Calculated properties

Compound	System	Functional	Remark	IR intensity per cell summed over both in-plane directions [km/mol]
low-cristobalite SiO2(101) (single-silanol coverage: 4.9 nm⁻²)	band of the bend of OH bonded to Si (mixed with the Si-O stretch of OH bonded to Si; motion of the slab's own bonds; the lower in wavenumber of 2 such; 2 modes per cell) at the reacting site after the step O-SiMe3* + MoO2Cl2 → O-MoO2Cl* + SiMe3Cl (earlier: SiMe3(NMe2) binds at O-H and loses NMe2 as HNMe2), A_cell = 1.6 nm²	DFT-PBEsol	not checked against measurements; the product may have lower forms; less sure, as it couples to atoms that were held; rough, from few k-points	530